{"formula": "reaction iPr-dad* → CH3CH(CH3)NCHCNCH(CH3)CH3* + H* on Si-terminated NiSi2(111)", "case": "iPr-dad: 1,4-diisopropyl-1,4-diazabutadiene", "xc": "harmonic transition-state theory on r2SCAN+rVV10//rev-vdW-DF2", "remark": "the same calculation in rev-vdW-DF2 missed its lab check on barriers", "log10 k_fwd (s⁻¹) at 200 °C": 2.1, "log10 k_fwd (s⁻¹) at 300 °C": 4.0, "log10 k_fwd (s⁻¹) at 400 °C": 5.4, "log10 k_b (s⁻¹ per site, unit coverages) at 300 °C": 7.0, "log10 of the reactive sticking probability at 300 °C": 0.0}
{"formula": "amorphous Si2N2O (1.7 NH2/nm², 3.4 OH/nm², 3.4 NH/nm²)", "case": "methylsilane adsorbed, 1.18 nm² cell", "xc": "rev-vdW-DF2//r2SCAN+rVV10", "remark": "not checked against measurements; one patch of a glass that a learned potential made; the slab has a lower form", "molecular adsorption energy, E(surface + molecule) − E(surface) − E(molecule) [eV]": -0.35}
{"formula": "monoclinic ZrO2", "sg": "P21/c", "case": "Mn on Zr's site, in its lowest form at each charge", "xc": "r2SCAN", "remark": "the supercell may bias an open shell's anisotropy; not checked against measurements", "biaxial strain coefficient of the formation energy ((001) plane, tensile strain positive) in charge state -2, Fermi energy at the valence-band maximum [meV/%]": -96, "linear coefficient of E_f(ε) for uniaxial stress in the [100] direction, ε > 0 in tension, charge state -2, ε_F at the VBM [meV/%]": -90}
{"formula": "monoclinic Ga2O3", "case": "S dopant on an O site adjacent to an O-site vacancy, in the lowest form on its migration path", "xc": "HSE06", "remark": "not checked against measurements", "Ω_rel for q = +2 with E_F at the valence-band maximum [Å3]": 15.6, "relaxation volume of the defect with charge +2, electron chemical potential at the CBM [Å3]": 30.4}
{"formula": "nitrogen incorporated in place of oxygen in a low-density amorphous InGaZnO4 network (mass density 5.53 g/cm³)", "case": "mean over sites, Fermi level at the conduction band minimum, against ½N2 and ½O2", "xc": "HISS", "remark": "a learned potential made the glass; not checked against measurements, and a related check on crystals missed", "energy required to form the defect in charge state +1 [eV]": 6.12, "energy required to form the defect in charge state -1 [eV]": 3.64}
{"formula": "rearranged form of amorphous Al2O3 with OH, after adsorbing 5.4 HCl per nm²", "case": "removal of one surface atom as H2O(g), 1.11 nm² cell", "xc": "HSE06//r2SCAN+rVV10", "remark": "not checked against measurements; a rebuilt layer, which a real surface needn't reach; an upper bound; one patch of a glass that a learned potential made", "E_removal (easiest site found, any ligands from the surface) [eV]": 0.78}
{"formula": "gas-phase reaction Si(CH3)3(OCH3) + Si(OH)3(Si(OH)3) → Si(CH3)3(Si(OH)3) + Si(OH)3(OCH3)", "case": "second reactant: a molecular model of an oxygen vacancy, which is an Si-Si bond; surface modeled: silica", "xc": "ωB97X-D3(BJ)", "Si-Si distance (new bond in the first product) [Å]": 2.32, "Si-Si Mayer bond order (new bond in the first product)": 0.89, "Hirshfeld partial charge on Si at the reaction center of the first product [e]": 0.29, "length of the new silicon–oxygen bond in the second reaction product [Å]": 1.63, "BO_Mayer(Si–O) of the new bond in product 2": 1.20, "Hirshfeld (stockholder) charge on the second product's Si atom [e]": 0.56}
{"formula": "regular Si-O bond near the interface of SiO2 on the polar faces of GaN", "case": "1.3 Å into the amorphous SiO2 from interface 1, the Ga face, (0001), of GaN against SiO2, total charge 0, reaction: Si-O + HF → Si-F + H-O", "xc": "r2SCAN+rVV10 + transition-state theory with a kT/h prefactor", "remark": "one path at one site in one model; not checked against measurements", "base-10 logarithm of the zero-point-corrected forward rate in s⁻¹ at 125 °C": -11.6, "base-10 logarithm of the zero-point-corrected forward rate in s⁻¹ at 400 °C": -1.3, "zero-point-corrected log10 of the reverse reaction rate in s⁻¹ at 125 °C": -15.0, "zero-point-corrected log10 of the reverse reaction rate in s⁻¹ at 400 °C": -3.3}
{"formula": "gaseous Mo(OEt)", "case": "name: ethoxomolybdenum", "xc": "ωB97M-V//ωB97X-D3(BJ)", "change in cation energy upon geometry optimization from the neutral structure [eV]": -0.16, "ΔE_relax (anion, neutral geometry → anion geometry) [eV]": -0.05}
{"formula": "amorphous In-Ga-Zn oxide (In:Ga:Zn = 3:1:2)", "case": "12 Ga atoms, defect-free, quenched sample 5", "xc": "r2SCAN with semicore states", "remark": "such values missed their lab check; a learned potential made the glass", "average absolute nuclear quadrupole coupling constant C_Q of ⁷¹Ga across all sites [MHz]": 19.3, "average magnitude of C_Q(⁷¹Ga) for the 10 Ga atoms bonded to 4 O [MHz]": 17.6}
{"formula": "bare W(110)", "case": "bis(cyclopentadienyl)dimethylhafnium adsorbed on a full inhibitor layer of trimethoxy(propyl)silane (bound by Si(nPr)(OMe)3 → SiC5H13O2* + CH2O* + ½ H2; 2.0 per nm²), 1.48 nm² cell", "xc": "optB88-vdW//r2SCAN+rVV10", "remark": "not checked against measurements", "molecular adsorption energy, E(surface + molecule) − E(surface) − E(molecule) [eV]": -1.02}
{"formula": "α-cristobalite SiO2(101) surface with 4.9 single silanol groups per nm²", "case": "band of the bend of OH bonded to Hf and Si (one mode per cell) at the reacting site after the step Hf-O-H* + ZrCl4 → Hf-O-ZrCl3* + HCl (earlier: HfCl4 binds at O-H and loses Cl as HCl, then H2O replaces the grafted group's Cl with OH, releasing HCl (three times)), 1.6 nm² cell", "xc": "rev-vdW-DF2", "remark": "not checked against measurements; the product may have lower forms", "per-cell infrared absorption intensity for light polarized normal to the surface [km/mol]": 110}
{"formula": "reaction W(CH3NCH2)(N(CH3)2)* → W(N(CH3)2)* + CH3NCH2* on Si-terminated tetragonal WSi2(112)", "xc": "harmonic transition-state theory on RPBE//rev-vdW-DF2", "remark": "a much lower path may exist; an earlier saddle may be higher", "log10 k_fwd (s⁻¹) at 200 °C": 3.3, "log10 k_fwd (s⁻¹) at 300 °C": 5.2, "log10 k_fwd (s⁻¹) at 400 °C": 6.6}
{"formula": "gas-phase reaction between In(CH3)3 and atomic Cl yielding In(CH2)(CH3)2 and HCl by abstraction", "xc": "transition-state theory with Eckart tunneling on CCSD(T)//ωB97X-D3(BJ)", "remark": "this method's rates of abstraction were about tenfold off measurements; overstated, as the saddle lies below the reactants; the pair may be trapped as a complex; its basis overbinds saddles with such heavy atoms, so the barrier is probably too low", "log10 of the high-pressure-limit rate constant (cm³ molecule⁻¹ s⁻¹) at 100 °C": -9.4, "log10 of the high-pressure-limit rate constant (cm³ molecule⁻¹ s⁻¹) at 200 °C": -9.6, "log10 of the high-pressure-limit rate constant (cm³ molecule⁻¹ s⁻¹) at 300 °C": -9.9, "log10 of the high-pressure-limit rate constant (cm³ molecule⁻¹ s⁻¹) at 400 °C": -10.1}
{"formula": "the gas-phase dissociative electron attachment e⁻ + AlMe2(GeH3) → AlMe(GeH3)⁻ + CH3", "xc": "ωB97M-V//ωB97X-D3(BJ)", "remark": "not checked against measurements", "thermochemical threshold E_th(0 K) [eV]": 1.99}
{"formula": "gaseous SnH3F⁺", "case": "doublet, rearranged, cation of: fluorotrihydridotin", "xc": "ωB97X-D3(BJ)", "ZPVE [eV]": 0.626, "lowest vibrational frequency in the harmonic approximation [cm-1]": 158, "highest harmonic frequency [cm-1]": 3928}